* lateral O transport along the coincidence interface of the (111) face of Cu with the Si-terminated (111) face of 3C-SiC, commensurate 13:9 interface supercell, rotated 13.9°, SiC strained -1.4%/-1.4%: RPBE (remark: the same calculation in r2SCAN missed its lab check; an idealized interface) migration barrier of the interstitial O (along [-101]) 1.84 eV, migration barrier of the interstitial O (along [1-21]) 1.84 eV